Computed values

[r²SCAN] Cu6Pt in No. 166, neutral missing Pt atom (VPt), 28-atom supercell (remark: doubtful: the result may have an error that comes from the set-up or the analysis): average outward displacement of the defect's nearest neighbors = -0.201 angstrom
[r²SCAN] Co5Mo in No. 167, neutral missing Mo atom (VMo), 36-atom supercell: average outward displacement of the defect's nearest neighbors = -0.089 angstrom, largest displacement magnitude among host-lattice atoms = 0.107 angstrom